Calculated properties

compound; symmetry; system; functional; result
Sr3GeO5; P4/ncc; -; r2SCAN; "density 4.96 g/cm³; energy above competing phases 6 meV/atom; cohesive energy 5.40 eV/atom"
Ta₆SnC₅; P6₃/mmc; -; r2SCAN; energy of formation -0.59 eV/atom
Mg₃Co₂Sc₂O₈; C2/m; -; HSE06; "calculated least direct gap 4.38 eV; density 4.34 g/cm³; energy above competing phases 114 meV/atom"
MgTi₂N₃; P-3m1; -; PBEsol; energy of formation -1.62 eV/atom
Si₂OSeS₂; P-4n2; -; r2SCAN; "shear modulus 18 GPa; Young's modulus 40 GPa"
Ni₂Au₃Zn₂Ga; P4/mmm; -; r2SCAN; "energy above competing phases 35 meV/atom; states at Fermi level 0.36 per eV per atom"
InGaTeO₆; P321; (11-20) facet; r2SCAN; surface energy 1.48 J/m2
AgBi₈Sc₇(BO₃)₁₆; P-1; -; r2SCANh; energy of formation -2.51 eV/atom
AuHf₃N₂; P6₃/mmc; -; r2SCAN; "density 14.59 g/cm³; energy above competing phases 99 meV/atom; cohesive energy 6.74 eV/atom; states at Fermi level 0.55 per eV per atom"
ZrNi₄Cd; F-43m; -; BEEF-vdW; net moment 0.00 μB/atom
BiScTiO₆; I4; -; r2SCAN; "density 4.86 g/cm³; energy above competing phases 142 meV/atom; cohesive energy 5.54 eV/atom"
LiSn4Se8; C2/m; -; r2SCAN; "density 5.38 g/cm³; energy above competing phases 27 meV/atom; cohesive energy 3.21 eV/atom; states at Fermi level 0.25 per eV per atom"